Simulation summary

We ran PBEsol on Ru replacing Al in zinc blende aluminium phosphide (q = +1) and found that its onsite force constant Φii of the ruthenium atom along any direction is 18.3 eV/Å².